Simulation summary

When Hf2AuH2 in I4/mmm is calculated with DFT (r2SCAN), the mean atomic volume is 13.0 Å³ per atom.

When gamma-titanium aluminide is calculated with DFT (PBEsol), the mean atomic volume is 15.8 Å³ per atom.